According to DFT (r2SCAN), TbCo3Ga2 (#191) has an EFG V_zz (Ga) of -9.76 ×10²¹ V/m², an asymmetry parameter of the electric field gradient at Ga of 0.81, a magnitude of the Ga quadrupole coupling constant of 40.4 MHz and a position of the highest-frequency peak in the gallium NQR spectrum of 22.3 MHz.
According to r2SCAN shifted to the HSE06 gap, Li2CeCu2S4 (#12) has a refractive index extrapolated to infinite wavelength of 2.69, an optical dielectric constant of 7.25, a RI at 589 nm of 3.23, a Δn (long-wavelength limit) of 0.547, a birefringence at 589 nm of 1.064 and a direct absorption onset at α = 1 μm⁻¹ of 1.50 eV.